CMn₄MoOsZn₂ (space group Pmmm, No. 47) was studied in r2SCAN, where its self-consistent anisotropy field in r2SCAN equals 10.5 T, its self-consistent magnetic hardness κ in r2SCAN equals 2.04, its self-consistent bound on the energy product in r2SCAN equals 316 kJ/m³ and its magnetisation μ0M in r2SCAN equals 1.26 T. Within r²SCAN+U, NaGaCr2O4 (space group R3m) (remark: the magnetic order is undecided) is found to have a net magnetic moment of 0.00 μB per atom.